Calculated properties

| Crystal | Symmetry | Theory | net magnetic moment μ [μB per atom] |
|---|---|---|---|
| monoclinic FeCaO<sub>3</sub> | - | DFT-HSE06 | 0.80 |
| CsLaCd2Te4 | P3m1 | DFT-r2SCAN | 0.00 |